HSE06-D3(BJ)//r²SCAN+rVV10 with a CCSD(T) cluster correction run on (101)-oriented alpha-cristobalite SiO2 with a silanol number of 4.9 OH/nm2 (all single silanols), reaction O-H* + SiMe(OMe)3 + H2O → O-SiMe(OMe)2* + MeOH + H2O (first ligand exchange), 1.63 nm² cell (remark: r2SCAN+rVV10 missed its lab check on barriers) finished: activation energy from the adsorbed state = 1.47 eV, ETS relative to the separated reactants = -0.35 eV, transition-state energy relative to the adsorbed products = 1.43 eV, largest energy rise from any state to any later state along the reaction coordinate, including product desorption = 1.47 eV